Computed values

formula  case  theory  remark  result
wz-GaN with a cation-site Cr concentration of 25%  fully relaxed Ga₃₆Cr₁₂N₄₈ supercell, one special quasi-random structure  HSE06  not checked against measurements; an electronic state is unsure  squared thickness-mode coupling factor k_t² 4.0 %
bare Si(111), with adatoms and rest atoms (2×2)  C atom (bonded to 2 C and O) of intact adsorbed acetylacetone (enol), adsorbed at a surface density of 0.65 × 10¹⁴ per cm²  PBEsol ΔSCF on r2SCAN+rVV10 geometries  not checked against measurements; the real surface's full reconstruction is left out; at best metastable, as a reacted form is lower; less sure, as electrons probably drifted into a level that the hole pulls down  C 1s core-level shift relative to C bonded to O and 2 C in gas-phase Hacac (heavy-atom neighbors at 1.31, 1.38 and 1.49 Å) -2.12 eV